DFT results

Crystal; Case; Theory; Remark; Relative energy with respect to the ferroelectric Pca2_1 film [meV per formula unit]
antipolar orthorhombic (Pbca) HfO2 with Gd on 12.5% of the cation sites and compensating vacancies on 3.12% of the O sites; clamped to the polar phase's (001) plane at +2% biaxial strain, in its own lowest orientation, one quasi-random Hf28Gd4O62 cell; LDA; not checked against measurements; -19.0